Formula; Space group; Case; Method; Remark; Result
AlNbO6Sr2; P4/mmm; -; PBEsol; -; "ρ 5.434 g/cc; average nearest-neighbor distance ⟨d_NN⟩ 2.078 Å; cell parameter a 3.921 Å; c-axis lattice parameter 7.775 Å; mean distance d_avg of the 6 nearest atoms from the Al site 1.952 Å"
Bi2GeSe2Te2; -; sheet, uniaxial ΔL/L_0 = -2% along the in-plane direction orthogonal to a shortest lattice vector; optB88-vdW; doubtful; conduction band minimum below the vacuum level 4.51 eV
CuSn4As3; P-6m2; -; PBE+D3; -; average DOS within approximately ±0.2 eV of the Fermi level 0.476 states/eV per atom
Mo2S7SeSn2; P3m1; +1.5% uniaxial deformation along [11-20], cell otherwise fixed; LDA; -; calculated energy band gap 0.00 eV
NiO4W; Cmmm; AFM, alternating (110) planes; rev-vdW-DF2; -; magnetization M 0.00 μ_B/atom
Hg2SeTe; P-4m2; -; Stillinger-Weber (force field); -; "elastic stiffness constant C44 19.79 GPa; ν (Hill average) 0.345; longitudinal wave speed c_L in a polycrystal 2.881 km s⁻¹; v_t (polycrystal) 1.403 km s⁻¹; θ_D^el 149.6 K"
MoSeTe; -; sheet; r2SCAN; doubtful; ionisation energy 4.15 eV
Cl6Cs2InLi; P4/mmm; -; PBEsol; -; "cell parameter a 5.140 Å; c-axis lattice parameter 10.55 Å; ρ 3.574 g/cc; average nearest-neighbor distance ⟨d_NN⟩ 2.690 Å"
ReTa; Cmmm; +1% axial strain in the [010] direction; PBEsol; -; average volume per atom 16.0 Å³ per atom
CTi; P63mc; -; PBE; -; density of states at the Fermi level 0.135 states/eV per atom
LuO4Ta; P2/c; +1.5% axial strain in the [100] direction; MACE-MPA-0 (machine-learned potential); -; "elastic strain energy 1.484 meV/atom; uniaxial stress σ (positive in tension) 2.579 GPa"
CaFe4Sb12 skutterudite; -; at the lattice parameters of SrFe4Sb12; RPBE; -; magnetization M 0.11 μ_B/atom